Calculated properties

Q: What does vdW-DF3-opt2 give for NiAs-type IrSb?
A: The calculated band gap E<sub>g</sub> is 0.00 eV.

Q: What does HISS give for monoclinic AlGa<sub>3</sub>N<sub>3</sub>P (space group Pm) (ε_[100] = -0.8%, uniaxial)?
A: The calculated minimum direct energy gap is 1.428 eV, the elastic strain energy is 0.842 meV per atom and the uniaxial tensile stress (negative in compression) is -2.611 GPa.

Task: estimate the r2SCAN meta-GGA result for monoclinic Al<sub>2</sub>Ca<sub>3</sub>GaO<sub>14</sub>Si<sub>2</sub>Ta (space group C2).
Answer: heat of formation -3.17 eV/atom

Q: What does PET-OMAD-S (machine-learned potential) give for Sc2Zn (space group I4/mmm)?
A: The heat of formation is -0.23 eV/atom.